Calculated properties

orthorhombic RuScSi₂ in Pnma, No. 62 / r2SCAN meta-GGA / Ru NQCC (absolute value): 44.8 MHz / highest nuclear quadrupole resonance frequency of ruthenium: 13.4 MHz
Ba2Ta2TeO10 in Pbca / r2SCAN meta-GGA / calculated smallest direct gap including spin–orbit coupling (SOC): 3.99 eV
Sr2Pd2Si in Fdd2 / r2SCAN meta-GGA / plasma frequency: 1.11 eV / root-mean-square Fermi velocity: 3.37 ×10⁵ m/s / λ × ρ0: 149 ×10⁻¹⁶ Ω m² / lowest plasma frequency ωp: 0.80 eV / ωp,max: 1.54 eV / resistivity × MFP along the best axis: 93.0 ×10⁻¹⁶ Ω m²
monoclinic HfPb₃Na₂S₆ in C2/m, No. 12 / r2SCAN meta-GGA / calculated Eg^dir: 1.84 eV / calculated fundamental gap including spin–orbit effects: 1.41 eV